Simulation summary

Al6P3As2Sb in P-4m2 by PBEsol → lowest optical phonon at the zone centre (negative if imaginary) 56.04 cm⁻¹
Ta<sub>2</sub>W<sub>3</sub> in R-3m by EAM (force field) → lowest optical phonon at the zone centre (negative if imaginary) 129.7 cm⁻¹
SrAlInSnO<sub>6</sub> in R3, -1% (11-20) biaxial strain by PBEsol → lowest optical phonon at the zone centre (negative if imaginary) 106.6 cm⁻¹, mean electronic relative permittivity 3.501, long-wavelength refractive index (mean over directions) 1.871
Ge<sub>5</sub>Si<sub>3</sub> in R3m, ε_[11-20] = -1.2%, uniaxial by HSE06 → lowest optical phonon at the zone centre (negative if imaginary) 62.80 cm⁻¹
SbAsTeSe2 in Cm by r2SCAN+D3(BJ) → lowest optical phonon at the zone centre (negative if imaginary) 12.13 cm⁻¹
rock salt ScSe in Fm-3m, under biaxial strain of +1.5% in the (110) plane, other dimensions fixed by HSE06 → lowest optical phonon at the zone centre (negative if imaginary) 223.8 cm⁻¹
GaAlBSb<sub>3</sub> in C222<sub>1</sub> by r2SCAN → lowest optical phonon at the zone centre (negative if imaginary) 64.76 cm⁻¹, mean lattice thermal conductivity at 300 K 27.93 W/(m K), mean lattice thermal conductivity at 300 K with a single isotope of each element 28.66 W/(m K)
TiS in P6<sub>3</sub>/mmc, [11-20]–[1-100] shear strain: +3% by PET-OMat-S (machine-learned potential) → lowest optical phonon at the zone centre (negative if imaginary) 223.5 cm⁻¹
BaVN<sub>2</sub> in P4/nmm by HSE06 → lowest optical phonon at the zone centre (negative if imaginary) -242.2 cm⁻¹
SrPbC<sub>4</sub>N<sub>4</sub>S<sub>4</sub> in C2 by PBEsol → lowest optical phonon at the zone centre (negative if imaginary) 37.48 cm⁻¹, mean electronic relative permittivity 4.617, long-wavelength refractive index (mean over directions) 2.149
MoTa<sub>2</sub>W<sub>3</sub> in Cmm2 by PET-OMAD-S (machine-learned potential) → lowest optical phonon at the zone centre (negative if imaginary) 54.03 cm⁻¹
Bi<sub>2</sub>TlO<sub>4</sub>F in C2/m, in the unit cell of Bi<sub>2</sub>InO<sub>4</sub>F by r2SCAN → lowest optical phonon at the zone centre (negative if imaginary) 57.28 cm⁻¹, mean electronic relative permittivity 5.918, long-wavelength refractive index (mean over directions) 2.433
Sc3As2S in P-3m1, +3.6% biaxial strain in the (0001) plane by HSE12 → lowest optical phonon at the zone centre (negative if imaginary) 111.1 cm⁻¹
HfZr<sub>2</sub> in P6/mmm by HSE06 → lowest optical phonon at the zone centre (negative if imaginary) 102.3 cm⁻¹
Zn<sub>4</sub>SSe<sub>2</sub>Te in Pmm2 by WC → lowest optical phonon at the zone centre (negative if imaginary) 43.79 cm⁻¹
Ag3TaSSe3 in R3m by PET-OMat-S (machine-learned potential) → lowest optical phonon at the zone centre (negative if imaginary) 40.12 cm⁻¹